DFT results

r²SCAN predicts that CrPd6Te2 (I4mm) has an electrons per atom (filled shells, Cr 3d) of 4.8, a band centre from the Fermi level (filled shells, Cr 3d) of -1.69 eV, an electrons per atom (filled shells, Pd 4d) of 9.3, a band centre from the Fermi level (filled shells, Pd 4d) of -2.93 eV, an electrons per atom (filled shells, Te 5s) of 1.8 and a band centre from the Fermi level (filled shells, Te 5s) of -12.14 eV.
r2SCAN+rVV10 predicts that C4H8AgNO4S2 (P21/c) has an electrons per atom (filled shells, N 2p) of 1.8, a band centre from the valence band top (filled shells, N 2p) of -9.02 eV, an electrons per atom (filled shells, H 1s) of 0.6, a band centre from the valence band top (filled shells, H 1s) of -6.44 eV, an electrons per atom (filled shells, S 3p) of 4.0 and a band centre from the valence band top (filled shells, S 3p) of -3.96 eV.
r²SCAN gives Pd8Cu2Sb (C2/m) an electrons per atom (filled shells, Pd 4d) of 9.4, a band centre from the Fermi level (filled shells, Pd 4d) of -2.62 eV, an electrons per atom (filled shells, Cu 3d) of 9.8, a band centre from the Fermi level (filled shells, Cu 3d) of -2.03 eV, an electrons per atom (filled shells, Sb 5s) of 1.5 and a band centre from the Fermi level (filled shells, Sb 5s) of -10.40 eV.
r2SCAN+rVV10 gives Rb2Pt3CmS6 (Fmmm) an electrons per atom (filled shells, Rb 4p) of 6.0, a band centre from the Fermi level (filled shells, Rb 4p) of -10.58 eV, an electrons per atom (filled shells, Pt 5d) of 8.6, a band centre from the Fermi level (filled shells, Pt 5d) of -2.76 eV, an electrons per atom (filled shells, Cm 6d) of 2.1 and an electrons per atom (filled shells, Cm 5f) of 7.1.
r²SCAN predicts that HfCu2 (I4/mmm) has an electrons per atom (filled shells, Hf 5d) of 3.4, a band centre from the Fermi level (filled shells, Hf 5d) of -2.75 eV, an electrons per atom (filled shells, Cu 3d) of 9.6 and a band centre from the Fermi level (filled shells, Cu 3d) of -3.81 eV.
r2SCAN+rVV10 predicts that RbCuMgS2 (Cmme) has an electrons per atom (filled shells, Rb 4p) of 6.0, a band centre from the valence band top (filled shells, Rb 4p) of -10.91 eV, an electrons per atom (filled shells, Cu 3d) of 9.7, a band centre from the valence band top (filled shells, Cu 3d) of -1.46 eV, an electrons per atom (filled shells, S 3p) of 5.3 and a band centre from the valence band top (filled shells, S 3p) of -2.56 eV.
r²SCAN gives BaNiIrGe2 (I-4m2) an electrons per atom (filled shells, Ba 5p) of 6.0, a band centre from the Fermi level (filled shells, Ba 5p) of -14.16 eV, an electrons per atom (filled shells, Ni 3d) of 8.9, a band centre from the Fermi level (filled shells, Ni 3d) of -2.26 eV, an electrons per atom (filled shells, Ir 5d) of 8.1 and a band centre from the Fermi level (filled shells, Ir 5d) of -3.46 eV.
r²SCAN gives Fe6NiGe (C2/m) an electrons per atom (filled shells, Fe 3d) of 6.8, a band centre from the Fermi level (filled shells, Fe 3d) of -2.87 eV, an electrons per atom (filled shells, Ni 3d) of 8.7, a band centre from the Fermi level (filled shells, Ni 3d) of -3.22 eV, an electrons per atom (filled shells, Ge 4s) of 1.5 and a band centre from the Fermi level (filled shells, Ge 4s) of -10.14 eV.
r²SCAN gives BaPtZn2Sn (I4mm) an electrons per atom (filled shells, Ba 5p) of 6.0, a band centre from the Fermi level (filled shells, Ba 5p) of -13.45 eV, an electrons per atom (filled shells, Pt 5d) of 9.4, a band centre from the Fermi level (filled shells, Pt 5d) of -2.87 eV, an electrons per atom (filled shells, Zn 3d) of 10 and a band centre from the Fermi level (filled shells, Zn 3d) of -7.24 eV.
r²SCAN predicts that YPt4Sn12 (Im-3) has an electrons per atom (filled shells, Sn 5p) of 2.5 and a band centre from the Fermi level (filled shells, Sn 5p) of -3.00 eV.
r²SCAN gives Nd2MoC2 (P42/mnm) an electrons per atom (filled shells, Nd 5d) of 2.2, an electrons per atom (filled shells, Mo 4d) of 4.9, a band centre from the Fermi level (filled shells, Mo 4d) of -3.06 eV, an electrons per atom (filled shells, C 2p) of 3.1 and a band centre from the Fermi level (filled shells, C 2p) of -3.22 eV.
r²SCAN predicts that AlTaO4 (P21/c) has an electrons per atom (filled shells, Al 3p) of 0.6, a band centre from the valence band top (filled shells, Al 3p) of -4.23 eV, an electrons per atom (filled shells, Ta 5d) of 2.3, a band centre from the valence band top (filled shells, Ta 5d) of -4.52 eV, an electrons per atom (filled shells, O 2p) of 5.0 and a band centre from the valence band top (filled shells, O 2p) of -3.01 eV.
r2SCAN+U+rVV10 predicts that Mg2NiI6 (P-31m) has an electrons per atom (filled shells, Ni 3d) of 8.5, a band centre from the valence band top (filled shells, Ni 3d) of -3.58 eV, an electrons per atom (filled shells, I 5p) of 5.6 and a band centre from the valence band top (filled shells, I 5p) of -1.65 eV.
r²SCAN gives Mg4Ga2Sn3 (P-1) an electrons per atom (filled shells, Ga 4s) of 1.6, a band centre from the Fermi level (filled shells, Ga 4s) of -5.74 eV, an electrons per atom (filled shells, Ga 4p) of 2.6, a band centre from the Fermi level (filled shells, Ga 4p) of -3.08 eV, an electrons per atom (filled shells, Sn 5s) of 1.6 and a band centre from the Fermi level (filled shells, Sn 5s) of -7.31 eV.
r²SCAN predicts that La2ScPd3Ga4 (P-4m2) has an electrons per atom (filled shells, Pd 4d) of 9.2, a band centre from the Fermi level (filled shells, Pd 4d) of -3.37 eV, an electrons per atom (filled shells, Ga 4s) of 1.2, a band centre from the Fermi level (filled shells, Ga 4s) of -6.29 eV, an electrons per atom (filled shells, Ga 4p) of 2.2 and a band centre from the Fermi level (filled shells, Ga 4p) of -2.22 eV.
r2SCAN+rVV10 predicts that ZrSnCl6 (P-31c) has an electrons per atom (filled shells, Zr 4d) of 2.4, an electrons per atom (filled shells, Sn 5s) of 1.9, a band centre from the valence band top (filled shells, Sn 5s) of -4.27 eV, an electrons per atom (filled shells, Sn 5p) of 1.3, an electrons per atom (filled shells, Cl 3p) of 5.4 and a band centre from the valence band top (filled shells, Cl 3p) of -2.59 eV.
r²SCAN gives Y3Pd2Ge4 (C2/m) an electrons per atom (filled shells, Ge 4p) of 2.9 and a band centre from the Fermi level (filled shells, Ge 4p) of -2.99 eV.
r²SCAN predicts that EuAu2AlSi (P4/nmm) has an electrons per atom (filled shells, Eu 5d) of 1.9, a band centre from the Fermi level (filled shells, Eu 5d) of -3.10 eV, an electrons per atom (filled shells, Eu 4f) of 6.8, a band centre from the Fermi level (filled shells, Eu 4f) of -0.36 eV, an electrons per atom (filled shells, Au 5d) of 9.5 and a band centre from the Fermi level (filled shells, Au 5d) of -5.51 eV.
r2SCAN+rVV10 predicts that C5H5NO2 (P212121) has an electrons per atom (filled shells, N 2p) of 3.7 and a band centre from the valence band top (filled shells, N 2p) of -6.27 eV.
r²SCAN gives Ba7Ti(BO3)6 (R-3) an electrons per atom (filled shells, O 2p) of 5.1 and a band centre from the valence band top (filled shells, O 2p) of -2.34 eV.
r²SCAN gives La2MgPt3Sn4 (P-4m2) an electrons per atom (filled shells, Sn 5s) of 1.4, a band centre from the Fermi level (filled shells, Sn 5s) of -7.87 eV, an electrons per atom (filled shells, Sn 5p) of 2.9 and a band centre from the Fermi level (filled shells, Sn 5p) of -3.09 eV.
r²SCAN gives La2Ir2Ga3 (C2/m) an electrons per atom (filled shells, Ga 4s) of 1.1, a band centre from the Fermi level (filled shells, Ga 4s) of -6.82 eV, an electrons per atom (filled shells, Ga 4p) of 2.0 and a band centre from the Fermi level (filled shells, Ga 4p) of -3.19 eV.
r²SCAN predicts that TiNb (P21/m) has an electrons per atom (filled shells, Ti 3d) of 2.8, a band centre from the Fermi level (filled shells, Ti 3d) of -1.17 eV, an electrons per atom (filled shells, Nb 4d) of 4.5 and a band centre from the Fermi level (filled shells, Nb 4d) of -1.55 eV.
r2SCAN+rVV10 predicts that C18H20MnN4O8 (P-1) has an electrons per atom (filled shells, C 2p) of 2.4, a band centre from the valence band top (filled shells, C 2p) of -6.75 eV, an electrons per atom (filled shells, O 2p) of 4.8 and a band centre from the valence band top (filled shells, O 2p) of -5.22 eV.
r²SCAN gives BaWO4 (P21/c) an electrons per atom (filled shells, Ba 5p) of 5.9, a band centre from the valence band top (filled shells, Ba 5p) of -10.09 eV, an electrons per atom (filled shells, W 5d) of 3.1, a band centre from the valence band top (filled shells, W 5d) of -3.76 eV, an electrons per atom (filled shells, O 2p) of 4.9 and a band centre from the valence band top (filled shells, O 2p) of -2.02 eV.
r²SCAN gives GdCuOTe (P4/nmm) an electrons per atom (filled shells, O 2p) of 4.8, a band centre from the valence band top (filled shells, O 2p) of -4.55 eV, an electrons per atom (filled shells, Te 5s) of 1.7, a band centre from the valence band top (filled shells, Te 5s) of -11.91 eV, an electrons per atom (filled shells, Te 5p) of 4.8 and a band centre from the valence band top (filled shells, Te 5p) of -3.42 eV.
r2SCAN+U predicts that CuNiPdO4 (Imma) has an electrons per atom (filled shells, Cu 3d) of 9.2, a band centre from the valence band top (filled shells, Cu 3d) of -3.91 eV, an electrons per atom (filled shells, Ni 3d) of 8.2, a band centre from the valence band top (filled shells, Ni 3d) of -3.14 eV, an electrons per atom (filled shells, Pd 4d) of 7.9 and a band centre from the valence band top (filled shells, Pd 4d) of -4.58 eV.
r2SCAN+rVV10 predicts that Ta4MoOSe9 (R3m) has an electrons per atom (filled shells, Ta 5d) of 3.4, a band centre from the Fermi level (filled shells, Ta 5d) of -2.89 eV, an electrons per atom (filled shells, Mo 4d) of 4.9, a band centre from the Fermi level (filled shells, Mo 4d) of -2.77 eV, an electrons per atom (filled shells, O 2p) of 4.8 and a band centre from the Fermi level (filled shells, O 2p) of -5.47 eV.
r²SCAN gives LaFeNi2 (P63/mmc) an electrons per atom (filled shells, Ni 3d) of 8.8 and a band centre from the Fermi level (filled shells, Ni 3d) of -2.04 eV.
r²SCAN gives CaRh3GaGe (P-6m2) an electrons per atom (filled shells, Ge 4s) of 1.4, a band centre from the Fermi level (filled shells, Ge 4s) of -9.42 eV, an electrons per atom (filled shells, Ge 4p) of 2.7 and a band centre from the Fermi level (filled shells, Ge 4p) of -3.89 eV.
r²SCAN gives CaFe5As3 (P21/m) an electrons per atom (filled shells, Fe 3d) of 6.7, a band centre from the Fermi level (filled shells, Fe 3d) of -2.96 eV, an electrons per atom (filled shells, As 4s) of 1.7, a band centre from the Fermi level (filled shells, As 4s) of -12.25 eV, an electrons per atom (filled shells, As 4p) of 4.2 and a band centre from the Fermi level (filled shells, As 4p) of -4.36 eV.
r²SCAN predicts that ScMoGe (Pnma) has an electrons per atom (filled shells, Ge 4p) of 3.1 and a band centre from the Fermi level (filled shells, Ge 4p) of -2.92 eV.